harmonic transition-state theory on r2SCAN+rVV10//rev-vdW-DF2 gives the reaction AlH(CH3)2* → Al(CH3)2* + H* on Al/Ni-terminated NiAl(110) precovered with 2.4 acac per nm² (1.64 nm² cell, acac: acetylacetonate) (remark: the same calculation in rev-vdW-DF2 missed its lab check on clean surfaces' barriers) a log10 of the reactive sticking coefficient at 300 °C, neglecting site blocking by the layer of 0.0.
harmonic transition-state theory on RPBE//rev-vdW-DF2 gives N2H4* → NH2NH* + H* on Mo(321) precovered with 3.6 N(CH3)2/nm² (surface cell area 1.11 nm²) (remark: any barrier to entering the layer is left out) a log10 of the reactive sticking coefficient at 300 °C, neglecting site blocking by the layer of -8.9.
harmonic transition-state theory on rev-vdW-DF2 gives the reaction Ir(MeCp)(cod)* → Ir(cod)* + (MeCp)* on Ir(211) precovered with 5.5 H per nm² (1.82 nm² cell, cod: 1,5-cyclooctadiene) (remark: this method missed its lab check on clean surfaces' barriers; any barrier to entering the layer is left out; may be too fast, as any rise to the separated fragments isn't counted) a log10 of the reactive sticking coefficient at 300 °C, neglecting site blocking by the layer of 0.0.
harmonic transition-state theory on optB88-vdW//rev-vdW-DF2 gives HCOOH* → COOH* + H* on Ru(0001) precovered with 4.9 C2H5/nm² (surface cell area 1.02 nm²) (remark: the same calculation in rev-vdW-DF2 missed its lab check on clean surfaces' barriers; the layer has a lower arrangement that the search missed; the search may have missed a lower arrangement of the layer; the barrier may be far too high, as the top wasn't joined to the reactant; any barrier to entering the layer is left out; no saddle, as the path falls straight to the products) a log10 of the reactive sticking coefficient at 300 °C, neglecting site blocking by the layer of -0.5.
harmonic transition-state theory on rev-vdW-DF2 predicts that the reaction Si2H6* → 2 SiH3* on Si-terminated NbSi2(10-12) precovered with 9.1 Cl per nm² (surface cell area 1.53 nm²) (remark: this method missed its lab check on clean surfaces' barriers; the layer has a lower arrangement that the search missed; the surface itself rearranges; counts from the reactant's rearranged layer; the top may be too high, as its layer is in a higher form than the reactant's; the search may have missed a lower arrangement of the layer; may include a further rebuilding of the surface; getting through the layer probably has a higher barrier; only an estimate, as no saddle converged) has a log10 of the reactive sticking coefficient at 300 °C, neglecting site blocking by the layer of -14.9.
harmonic transition-state theory on rev-vdW-DF2 predicts that the elementary step Si3H8* → SiH3SiH2SiH2* + H* on the Co/Si-terminated CoSi(100) surface precovered by 3.2 Me-amd nm⁻² (1.56 nm² cell, Me-amd: N,N'-dimethylacetamidinate) (remark: this method missed its lab check on clean surfaces' barriers; the layer has a lower arrangement that the search missed) has a log10 of the reactive sticking coefficient at 300 °C, neglecting site blocking by the layer of -2.2.
harmonic transition-state theory on optB88-vdW//rev-vdW-DF2 predicts that CO* elimination from Rh(acac)(CO)2* to Rh(acac)(CO)* on Rh(211) precovered by 7.9 O per nm² (1.78 nm² cell, acac: acetylacetonate) (remark: the same calculation in rev-vdW-DF2 missed its lab check on clean surfaces' barriers; may be too fast, as any rise to the separated fragments isn't counted) has a log10 of the reactive sticking coefficient at 300 °C, neglecting site blocking by the layer of -0.4.
harmonic transition-state theory on rev-vdW-DF2 predicts that AlI3(ad) → AlI2(ad) + I(ad) on Al/Ir-terminated IrAl(110) precovered with 7.8 × 10¹⁴ Cl atoms/cm² (surface cell area 1.02 nm²) (remark: this method missed its lab check on clean surfaces' barriers; the barrier may be too high, as the path starts above the reactants' lowest state; any barrier to entering the layer is left out; the saddle is mainly another motion than the bond's breaking; may be too fast, as any rise to the separated fragments isn't counted) has a log10 of the reactive sticking coefficient at 300 °C, neglecting site blocking by the layer of -3.7.